{"compound": "12R-Cs2NaCrF6", "system": "at 300 K", "method": "r2SCAN+U", "a-axis lattice thermal conductivity of a single 100 nm grain [W/mK]": 1.1, "κ_L ∥ b (within one 100 nm grain) [W/mK]": 1.1, "κ_L along c in a single 100 nm grain [W/mK]": 0.93}
{"compound": "La4Ga6O15", "space_group": "Ima2", "method": "r²SCAN", "high-frequency dielectric constant ε_∞": 3.85, "ionic dielectric constant ε_ion": 17.3, "refr. index": 1.96, "birefringence Δn": 0.038, "normal-incidence reflectivity from ε_∞": 0.105, "electronic polarizability volume [Å³ per formula unit]": 39.4}